Simulation summary

According to PBEsol, HfTiO4 (hafnium titanate) in Pmc2_1, No. 26 has a cell parameter a of 3.850 Å, a unit-cell parameter b of 9.296 Å and a c lattice constant of 6.133 Å.

According to PBE+D3(BJ), a two-dimensional (2D) nanosheet of portlandite (CaH2O2) (4-layer stack) has an E_vac − E_CBM of 1.14 eV.

At the HSE06@PBE level, MgCdZn2O4(11-20) in P3m1, No. 156 (5.0 Å slab) shows an E_vac − E_CBM of 4.10 eV.

According to PET-MAD-S 1.6 (machine-learned potential), rock-salt tin selenide(001) (14.9 Å slab) has a surface energy σ of 0.23 J/m².

At the PBE level, ZrWC2 in P-6m2, No. 187 shows a DOS within ~0.4 eV of EF of 0.565 states/eV per atom.

At the PBEsol level, a neutral Ti vacancy (site 1 of 2) in Ti4Si3Ge in P2/m (32-atom cell) shows an average nearest-neighbor outward relaxation at the defect site of -0.053 Å and a maximum host-atom displacement of 0.115 Å.

At the RPBE level, Mg3ZnS4(110) in P4/mmm, No. 123 (7.6 Å slab) shows an E_vac − E_CBM of 3.31 eV.

At the PBE level, substitutional Ge on the Ga site (GeGa) in PtGa2 in I4/mmm, No. 139 (-0.8% (001) epitaxial strain, dopant fraction 1/16) shows a cell parameter a of 4.215 Å, a c lattice constant of 6.116 Å, an average of the 4 shortest interatomic distances from the doping site of 2.592 Å and a change in average atomic volume of 0.443 %.

According to rVV10, 2H-tungsten ditelluride has a me* of 0.46 mₑ.

At the PBEsol level, Mg5HgSTe5 in Cm shows a calculated band gap of 1.44 eV.

According to rev-vdW-DF2, a sheet of SnNbVS6 in Cm (2 layers) has a work function Φ of 6.02 eV.

According to PBEsol, PbCdTe2 in R-3m, No. 166 has a V/N of 30.0 A^3/atom.

At the PBE0@PBE level, a (100)-oriented surface of byströmite (magnesium antimonate) (4.7 Å slab) shows an ionization potential of 9.77 eV.

According to PBEsol, substitutional Sn on the Al site (SnAl) in NiAl2 in P-3m1, No. 164 (on 1 of 18 sublattice sites) has a DOS within ~0.4 eV of EF of 0.443 states/eV per atom.

At the r2SCAN level, YScInN3 in I4mm, No. 107 shows a cell parameter a of 3.333 Å, a c lattice constant of 14.06 Å, a mass density of 6.178 g/cm3, a ⟨dNN⟩ of 2.275 Å and a minimum atomic pair distance r_min of 2.253 Å.

According to PET-OMAD-S (machine-learned potential), W2MoO9 in Cmmm has a V/N of 15.0 A^3/atom.

At the PBE level, MoSiC2(11-20) in P6_3mc, No. 186 (4.7 Å slab) shows a ⟨dNN⟩ of 1.883 Å, a height difference between the highest and lowest nuclei in the film of 3.239 Å and a minimum atomic pair distance r_min of 1.835 Å.

According to PBEsol, FeCoB2(100) in Pmn2_1, No. 31 (9.0 Å slab) has a ⟨dNN⟩ of 1.925 Å, a height difference between the highest and lowest nuclei in the film of 7.418 Å and a minimum atomic pair distance r_min of 1.792 Å.

According to PET-MAD-S 1.6 (machine-learned potential), Sn2PbS3 in P-3m1, No. 164 has a V/N of 25.5 A^3/atom.

According to PBEsol, NaLaAg2Zn2 in Cm, No. 8 has a minimum atomic pair distance r_min of 2.564 Å.

At the MACE-MPA-0+D3(BJ) (machine-learned potential) level, substitutional Au on the Zn site (AuZn) (site 1 of 5) in Zn5SeTe4 in R3m, No. 160 (on 1 of 20 sublattice sites) shows an energy of substitution of 1.20 eV.

At the rev-vdW-DF2 level, a two-dimensional (2D) nanosheet of CuSnO2 in P4mm, No. 99 (2-layer stack) (remark: doubtful) shows a work function Φ of 5.42 eV.

At the PBEsol+D3 level, a two-dimensional (2D) nanosheet of β-gallium telluride (2-layer stack) shows an energy of cleavage of 0.33 J/m².

According to PBEsol, γ-titanium aluminide has a DOS within ~0.2 eV of EF of 0.924 states/eV per atom and an average band velocity magnitude at EF of 3.628 10⁵ m/s.

According to rSCAN, Si (silicon) has a calculated band gap of 0.78 eV. Measurements on it find a band gap of 1.1 eV (crystalline).

At the r2SCAN+rVV10 level, substitutional Zr on the Y site (ZrY) in M-yttrium tantalate (on 1 of 4 sublattice sites) (remark: doubtful: differences from other cells or methods may come from unequal k-meshes, smearings or other settings) shows a maximum spin magnetic moment on a single atom of 0.264 μB.

At the WC level, substitutional N on the O site (NO) (site 3 of 5) in Li2H2SeO5 in P2_1, No. 4 (dopant: N, 5%) shows a net spin magnetization integrated over the cell of 1 μB and a maximum spin magnetic moment on a single atom of 0.300 μB.

At the PBE level, a neutral missing Cu atom (VCu) in Be4CuZn in F-43m, No. 216 (supercell size: 48 atoms) shows an average nearest-neighbor outward relaxation at the defect site of -0.014 Å and a maximum host-atom displacement of 0.077 Å.

At the MACE-MPA-0 (machine-learned potential) level, substitutional Ag on the Zn site (AgZn) (site 2 of 2) in Cd2HgZn2S5 in R3m, No. 160 (on 1 of 8 sublattice sites) shows an energy of substitution of 1.52 eV.

According to LDA, substitutional C on the N site (CN) in Ga2NP in R3m, No. 160 (on 1 of 7 sublattice sites) has a DOS within ~0.4 eV of EF of 0.102 states/eV per atom.

According to r2SCAN, ZnHgSeTe in R3m, No. 160 has a cell parameter a of 4.319 Å, a c lattice constant of 21.52 Å, a mass density of 6.773 g/cm3, a ⟨dNN⟩ of 2.611 Å and a minimum atomic pair distance r_min of 2.580 Å.

According to PBE, Ce3HfO8 in Pm-3m, No. 221 has a V/N of 12.9 A^3/atom.